DFT results

- clean Cu(111), reaction Ta(NMe2)5 → Ta(NMe2)4* + NMe2* (Ta(NMe2)5 = pentakis(dimethylamido)tantalum) at a full inhibitor layer of butanethiol (bound by BuSH → C4H9S* + ½ H2; 6.1 per nm²), less one molecule per cell,, slab cell with a surface area of 1.48 nm²: r2SCAN+rVV10 (remark: a surface atom is drawn up, over an unknown barrier; an unconfirmed saddle) Bader charge of the reacting Cu atom at the transition state 0.51 e, Bader charge of the reacting Ta atom at the transition state 2.30 e, Bader charge of the reacting N atom at the transition state -1.14 e
- gaseous PtH2Cl2(CO)2: ωB97X-D3(BJ) dipole moment 2.66 D